Computed values

Crystal & Space group & System & Theory & Result \\
\hline
iron distannide (FeSn2) & Fmmm & Be_Sn center (site 1 of 2), 1 in 24 & r²SCAN & substitution energy 0.94 eV \\
BaH4S2Sr3 & Cm & - & r²SCAN & volume 22.4 Å³/atom \\